At the PBE0@PBE level, the (110) surface of GeSiO4 (C2221) (10.0 Å film) shows an electron affinity χ of 3.34 eV.

At the RPBE level, the (100) facet of O2 Zr1 (Pca21) (10.6 Å thick layer) (remark: doubtful: the cells may differ in a second way, such as a distortion that only some of them made, so their differences needn't come from the stated change) shows an ionization energy of 6.78 eV.

According to GFN1-xTB (tight binding), NbWS2Se2 (Pmm2) has a density of states within about 0.4 eV of the Fermi energy of 0.534 states/eV per atom.

According to r²SCAN, the Mg_Zn defect in Mn1 S2 Zn1 (Cm) (sublattice concentration 1/8) (remark: doubtful: it includes the strain energy of another functional's geometry) has a ΔE_sub of -1.34 eV.